DFT results

We ran harmonic transition-state theory on r²SCAN+rVV10//rev-vdW-DF2 on BHN(CH3)2(ads) → BN(CH3)2(ads) + H(ads) on the Mo(321) surface (remark: the same calculation in rev-vdW-DF2 missed its lab check on barriers) and found that its decadic logarithm of the forward rate coefficient in s⁻¹ at 200 °C is 12.0, its decadic logarithm of the forward rate coefficient in s⁻¹ at 300 °C is 12.2, its decadic logarithm of the forward rate coefficient in s⁻¹ at 400 °C is 12.3 and its log10 of the reverse reaction rate per site in s⁻¹ at unit coverages and 300 °C is 8.0.
When the reaction Ru(cyclo[C(C(CH3)2)CHCHC(CH3)CHCH])* → Ru* + cyclo[C(C(CH3)2)CHCHC(CH3)CHCH]* on Ru(10-11) is calculated with harmonic transition-state theory on optB88-vdW//rev-vdW-DF2 (remark: the same calculation in rev-vdW-DF2 missed its lab check on barriers), the decadic logarithm of the forward rate coefficient in s⁻¹ at 200 °C is -0.6, the decadic logarithm of the forward rate coefficient in s⁻¹ at 300 °C is 1.6, the decadic logarithm of the forward rate coefficient in s⁻¹ at 400 °C is 3.2 and the log10 of the reverse reaction rate per site in s⁻¹ at unit coverages and 300 °C is -0.2.